ZnInGaO4 [R3m], vacancy on O's site, ordered model, (1 Zn + 3 In)-coordinated O site, neutral, 1e20 defects/cm³, averaged over directions; HSE06 (partly with r²SCAN force constants) + T-matrix and Boltzmann transport (remark: the same calculation in r2SCAN missed its lab check; the real, disordered material conducts heat much less well; a lower structure may have been missed; this charge state may not be the stable one); lattice thermal conductivity at 300 K (free paths limited by boundaries to 20 nm) 5.12 W/(m K); lattice thermal conductivity at 300 K (free paths limited by boundaries to 100 nm) 8.09 W/(m K); lattice thermal conductivity at 300 K (free paths limited by boundaries to 1000 nm) 12.2 W/(m K)
amorphous H<sub>12</sub>Si<sub>108</sub> (a-Si:H, 10 at.% H), reaction Si-H + H2O → Si-OH + H2 of one molecule with one Si-H bond, at one 1.5 Å bond picked for a low product, with the attacked Si bonded to 1 H and 3 Si, and the leaving H to 1 Si; transition-state theory on r²SCAN+rVV10 (remark: not checked against measurements; a learned potential made the glass; may be several orders of magnitude too high; no tunnelling or back reaction); log10 of the rate constant in s⁻¹ (once the molecule is beside the bond, 25 °C) -10.1
the aqueous cleavage of the Si-Si bond of Si(OSiH3)2(SiH3)-SiH3 (a cluster model of silicon under its native oxide) by OH⁻, 3 further explicit waters, etchant at 1 mol/L, associative path; r²SCAN-D4/SMD//B3LYP-D4 (remark: this method missed its lab check); Gibbs energy of the reactant complex relative to the separated reactants (25 °C) 34.0 kJ/mol; Gibbs energy of the first intermediate relative to the separated reactants (adduct, 25 °C) 2.8 kJ/mol; Gibbs energy of the second transition state relative to the separated reactants (Si-Si breaks, 25 °C) 11.5 kJ/mol; Gibbs energy of the second intermediate relative to the separated reactants (with the bond broken and a new group on the center, 25 °C) -13.1 kJ/mol; Gibbs energy of the third transition state relative to the separated reactants (H transfer, 25 °C) -20.0 kJ/mol; Gibbs energy of the product complex relative to the separated reactants (25 °C) -128.1 kJ/mol
Si<sub>4</sub>O<sub>5</sub>N<sub>2</sub>/Si(001), added S atom (bonded to 2 Si at 2.12 Å with an angle of 102°; 4.8 Å into the amorphous Si4O5N2 from the interface) at an N dangling bond (backed by two Si) with S in place of the N (charge 0; 4.8 Å into the amorphous Si4O5N2 from the interface) in a stack; HSE06 ΔSCF (remark: atoms' shifts narrowly missed their lab check; one small model of the interface); core-level S 2p3/2 binding energy (from the valence band maximum of Si, calibrated to one measured line) 162.26 eV
aqueous [Ge(C2H4NO2)(OH)4]⁻, octahedral, singlet, ligand bound by 1 amine N and 1 carboxyl O; ligand, in any protonation state: glycinate; ωB97M-V/SMD//B3LYP-D4 with no outer waters; Wiberg bond order from Ge to the ligand's carboxyl O 0.39; Wiberg bond order from Ge to the ligand's amine N 0.38; lowest Wiberg bond order from Ge to hydroxide 0.59; highest Wiberg bond order from Ge to hydroxide 0.62
bixbyite diindium trioxide [Ia-3, no. 206], substitutional W on the In site (WIn), In(C2) site, q = +3, without phonon-carrier scattering, n<sub>def</sub> = 1e20 cm⁻³; r²SCAN + T-matrix and Boltzmann transport (remark: this method missed its lab check on dopants that give free carriers; the defect's scattering is probably a little low); lattice thermal conductivity at 300 K (free paths limited by boundaries to 20 nm) 3.17 W/(m K); lattice thermal conductivity at 300 K (free paths limited by boundaries to 100 nm) 5.01 W/(m K); lattice thermal conductivity at 300 K (free paths limited by boundaries to 1000 nm) 8.36 W/(m K)
baddeleyite-type hafnium(IV) oxide, substitutional Ag on the Hf site (AgHf), minimum-energy configuration at every charge state; DD-r²SCAN (remark: not checked against measurements); transition level above valence band (-1/-2) 2.44 eV; pressure coefficient of the transition level's height above the valence band (-1/-2) 29 meV/GPa; pressure coefficient of the transition level's depth below the conduction band (-1/-2) -21 meV/GPa
H_i in bcc Mo at the asymmetric Σ75 GB (3 -4 0)/(2 -11 10), 52.2°, site no. 24 of 210 in order of increasing energy from a machine-learning potential, 0.67 solutes per nm²; RPBE (remark: not checked against measurements); segregation energy from its most stable site in bulk Mo (negative if bound) -0.61 eV
monoclinic P21/c HfO<sub>2</sub> co-doped with La (12.5%) and Nb (12.5%) on the cation sublattice, relaxed lattice parameters and positions (zero stress), one Hf<sub>24</sub>La<sub>4</sub>Nb<sub>4</sub>O<sub>64</sub> SQS, no configurational averaging; PBEsol (remark: not checked against measurements); shortest edge of the pseudocubic cell 5.157 Å; middle edge of the pseudocubic cell 5.246 Å; longest edge of the pseudocubic cell 5.316 Å
amorphous In-Ga-Zn-O (In:Ga:Zn = 1:3:6), Zn atom (neighbours O at 1.91, 1.93, 1.99 and 2.05 Å; nearest metal Ga at 2.87 Å), pristine, quenched model 4; HSE06 ΔSCF on r²SCAN geometries (remark: not checked against measurements; a learned potential made the glass); core-level Zn 2p binding-energy shift (relative to its element's mean in the defect-free film) -0.40 eV
short-circuited RuAl(110)/ZrO<sub>2</sub>(001)/RuAl(110) capacitor with a ferroelectric Pca2_1 film, 8 cation planes thick, CsCl-type RuAl strained to fit the film, abrupt single-domain model, polarization counted from cubic fluorite, at the interface that the polarization points toward; r²SCAN+rVV10 (remark: not checked against measurements); areal density of contacts from the film's Zr to the electrode's Ru 16.3 per nm²; shortest length of contacts from the film's Zr to the electrode's Ru 2.60 Å; mean length of contacts from the film's Zr to the electrode's Ru 3.10 Å; areal density of contacts from the film's Zr to the electrode's Al 13.8 per nm²; shortest length of contacts from the film's Zr to the electrode's Al 2.85 Å; mean length of contacts from the film's Zr to the electrode's Al 3.12 Å
wurtzite AlN with Sc on 12.5% of the cation sites, stress-free, one quasi-random Al42Sc6N48 cell; PBEsol; longitudinal sound speed along c at open circuit 9.83 km/s
2H-tungsten(IV) selenide, substitutional Mn on the W site (MnW); r²SCAN+rVV10 with HSE06 band edges (remark: a lower state may be missing; a further charge may be stable; this method missed its lab check); highest stable charge 1 e
Al(CH<sub>3</sub>)<sub>2</sub>Cl adsorbed on the (100) facet of RuAl with Al as the terminating layer; r²SCAN+rVV10//rev-vdW-DF2 (remark: the same calculation in rev-vdW-DF2 missed its lab check); adsorption energy (negative if bound) -1.95 eV; formation energy (against Al(s), CH4(g), HCl(g) and H2(g)) -1.73 eV
zinc blende Si<sub>0.5</sub>Ge<sub>0.5</sub>, Cu in an interstitial position (Cu<sub>i</sub>), ordered alloy, charge state +1; r2SCAN (remark: such values missed their lab check; one k-point can split like atoms by about 0.3 eV); initial-state Ge 2p binding-energy shift from the perfect crystal (mean over 6 atoms 2.8 Å from the defect's centre) 0.42 eV
columnar-ordered Sc-substituted wurtzite GaN (Sc on 33.3% of cation sites, filled columns parallel to the c axis), stress: 0, cell: Ga<sub>32</sub>Sc<sub>16</sub>N<sub>48</sub>, polarization reversal path: lowest found without constraints, formula units switched: 48; r²SCAN+rVV10; volume per cation site (at the transition state) 24.97 Å³; c/a ratio (at the transition state) 1.594; calculated band gap (at the transition state) 2.57 eV
cyclo[C(O)CHCHCHCHCHCHCH] adsorbed on Cu(111); RPBE//rev-vdW-DF2 (remark: the same calculation in rev-vdW-DF2 missed its lab check); formation energy (against H2O(g), CH4(g) and H2(g)) 12.94 eV
clean (110) facet of W, reaction SiMe2(NMe2)2 → SiMe2(NMe2)* + NMe2* (SiMe2(NMe2)2 = bis(dimethylamino)dimethylsilane), 1.13 nm² supercell, gas pressure 10 Pa; transition-state theory on rev-vdW-DF2//r²SCAN+rVV10 (remark: this method missed its lab check on sticking probabilities; crowded by its periodic images); log10 of the net rate per site in s⁻¹, ignoring competing reactions (150 °C) 4.3; log10 of the net rate per site in s⁻¹, ignoring competing reactions (250 °C) 4.3; log10 of the net rate per site in s⁻¹, ignoring competing reactions (350 °C) 4.2; log10 of the net rate per site in s⁻¹, ignoring competing reactions (450 °C) 3.6
interface between NaCl-type ZrN(001) and fcc Cu(111), bottom-up layer order, 8:15 surface-cell ratio, up to 1.3% applied strain, close-packed rows parallel; r²SCAN + Landauer transport (remark: this method missed its lab check on sharp joins of pure metals; an idealized interface); specific resistance 1.94 fΩ m²; mean electron reflection probability (incident from the lower ZrN) 66.7 %; mean electron reflection probability (incident from the upper Cu) 68.9 %; Landauer conductance per area 0.3486 ×10¹⁵ S/m²
CH3OH adsorbed on Si-terminated C49-TiSi2(021) (axes a < c < b); optB88-vdW//rev-vdW-DF2 (remark: the same calculation in rev-vdW-DF2 missed its lab check on binding energies); harmonic free energy of adsorption at 10 Pa (200 °C) 0.64 eV; harmonic free energy of adsorption at 10 Pa (300 °C) 0.87 eV; harmonic free energy of adsorption at 10 Pa (400 °C) 1.09 eV
180° (110) domain wall of tetragonal BaTiO<sub>3</sub>, ε<sub>11</sub> = ε<sub>22</sub> = -2%, P ∥ x<sub>3</sub>; PBEsol (remark: the same calculation in r2SCAN+rVV10 missed its lab check); wall width 2ξ of a tanh profile 3.1 Å
Al<sub>0.75</sub>Sc<sub>0.25</sub>N (wurtzite), La content 16.7% of cation sites, (0001) film, -3% biaxial strain, one Al<sub>28</sub>Sc<sub>12</sub>La<sub>8</sub>N<sub>48</sub> SQS, lowest-barrier unconstrained switching path found, 48 f.u.; r2SCAN (remark: not checked against measurements; the path passes a structure below both polar states; the saddle is unconfirmed); switching barrier 13.8 meV per formula unit
gaseous CdMe2, name: dimethylcadmium; binary-encounter-Bethe (BEB) theory on Hartree-Fock orbitals with an ωB97M-V threshold (remark: not checked against measurements; its ionization threshold is unsure); peak total electron-impact ionization cross section 10.5 Å²; electron energy at the peak of the ionization cross section 74 eV
decomposition of adsorbed SiI<sub>3</sub>N(CH<sub>3</sub>)<sub>2</sub> to adsorbed SiI<sub>2</sub>N(CH<sub>3</sub>)<sub>2</sub> and adsorbed I on silicon-terminated TiSi(210) (indexed with b < c < a); RPBE//rev-vdW-DF2 (remark: not checked against measurements); reaction energy (each species adsorbed separately) -1.33 eV